Simulation summary

Sn2Si4C5Ge (space group P2, #3) | DFT (LDA) | calculated largest gap near EF 0.400 eV | calculated electronic gap between occupied and empty levels 0.400 eV